crystal & space group & system & theory & remark & result \\
\hline
cubic Sc2O3 & Ia-3 & Ga migration by the vacancy mechanism, path: the lowest for long-range travel, on Sc's site, paired with a vacancy of Sc, charge -3 & HSE06 & not checked against measurements & migration barrier 2.32 eV \\
Ta(110) bearing 7.3 terrace F per nm² & - & etch step *TaOF + *F → TaOF2(g) (the Ta is an adatom, and takes F from the terrace), surface area of 1.23 nm² per cell & transition-state theory on RPBE//r2SCAN+rVV10 & not checked against measurements; a higher saddle may lie on the way; its electronic state is in doubt; the products lie above the transition state & log10 of the rate constant of the barrier-crossing step at 25 °C, with k in s⁻¹ -1.3; log10 of the rate constant of the barrier-crossing step at 250 °C, with k in s⁻¹ 4.9; log10 of the rate constant of the barrier-crossing step at 600 °C, with k in s⁻¹ 8.3 \\
pristine (010) facet of Pnma NiSi (smallest lattice constant b) & - & surface Si atom (bonded to 4 Ni and Si, and to C and B of the adsorbate; level with the adsorbate-free surface's top heavy atom) beside intact adsorbed BMe3, surface coverage 0.89 nm⁻² & RPBE ΔSCF on r2SCAN+rVV10 geometries & its lab check passed, but had no case like this; the thin slab distorts; the surface is metastable, as it has a lower form & Si 2p3/2 core-level binding energy (CLBE, Fermi-level reference, aligned to one measured peak) 100.11 eV; Si 2p3/2 relative binding energy (substrate line set to zero) 0.43 eV \\
surface reaction RhF$_{6}$* → RhF$_{5}$* + F* over MnP-structured RhSi(011), Si-terminated, axes b < a < c, with a preadsorbed H density of 12.6 per nm² & - & in-plane cell area 1.58 nm² & harmonic transition-state theory on r2SCAN+rVV10//rev-vdW-DF2 & the same calculation in rev-vdW-DF2 missed its lab check on clean surfaces' barriers; it may split as it lands; may be too fast, as any rise to the separated fragments isn't counted & log10 of the forward rate constant in s⁻¹ at 200 °C 10.6; log10 of the forward rate constant in s⁻¹ at 300 °C 11.0; log10 of the forward rate constant in s⁻¹ at 400 °C 11.2 \\